DFT results

r2SCAN+rVV10 run on clean W(110), surface W atom (bonded to 10 W, and to Cl and Al of the adsorbate; 0.1 Å above the adsorbate-free surface's top heavy atom) beside reacted AlMe2Cl (split into C2H6Al (on W) and Cl (on W)), adsorption density 0.88 nm⁻² (remark: other products may be lower) finished: min. W-W bond distance = 2.69 Å, longest W–W bond length = 3.20 Å, bond length between surface W and adsorbate Cl = 2.50 Å, bond length between surface W and adsorbate Al = 2.93 Å